* tetragonal Cs2PdI2Br4 in I4/mmm, No. 139, Se_Br center, sublattice concentration 1/16: DFT (r2SCAN) lattice constant a 8.538 Å, lattice constant c 9.104 Å, mean dopant–nearest-neighbour distance 2.428 Å, per-atom volume change ΔV/V0 -0.023 %
* tetragonal BaRuRhP2 in I-4m2, No. 119, neutral Va_P center, supercell of 25 atoms: HISS density of states within about 0.4 eV of the Fermi energy 0.227 states/eV per atom
* cubic Ba3GeO5 in P-43m, No. 215, Na_Ba center, sublattice concentration 1/12: PET-OMat-S (machine-learned potential) ΔE_sub 3.18 eV
* trigonal In2GaAl3Sb6 in P3m1, No. 156, neutral Va_In center (site 1 of 2), supercell of 36 atoms: DFT (r2SCAN) (remark: doubtful: the moment doesn't fit the electron count, so bands are partly filled on this k-mesh) total spin magnetic moment of the cell 0.788 μ_B, largest local magnetic moment (spin contribution) 0.137 μ_B
* orthorhombic W3MoS2Te6 in Pmm2, No. 25: DSH calculated widest gap in the density of states around EF 0.686 eV, calculated gap between the highest occupied and lowest unoccupied levels 0.686 eV
* cubic VNi7 in Fm-3m, No. 225, Cr_V center, sublattice concentration 1/4: PBEsol+DMFT long-time d-shell moment in the paramagnet (maximum over sites) 3.698 μ_B, maximum instantaneous local moment of a d shell 3.900 μ_B
* CaCu2GeS4 in I-42m, (100) surface, 11.6 Å film: r²SCAN+rVV10 conduction band minimum below the vacuum level 3.56 eV
* TiHg in P4/mmm: vdW-DF-cx (remark: doubtful: it includes the strain energy of another functional's geometry) formation energy from the elements -0.25 eV atom⁻¹
* Ag7Cu2 in C2/m, (100) surface, 4.3 Å film: HSE12s calculated bandgap energy 0.00 eV
* tetragonal Pd12CuSb3 in P4/mmm, No. 123, neutral Va_Pd center (site 1 of 5), supercell of 32 atoms: DFT (PBEsol) density of states within about 0.4 eV of the Fermi energy 0.486 states/eV per atom
* Sn2STe in Pmc21, Sb substituting for Te, 1 in 8: hybrid DFT (HSE06) (remark: doubtful) ΔE_sub 1.14 eV
* NiAuSn2 in Pmmn, (010) surface, 9.0 Å film: hybrid DFT (HSE06) (remark: doubtful: it includes the strain energy of another functional's geometry) surface energy γ 0.71 J m⁻²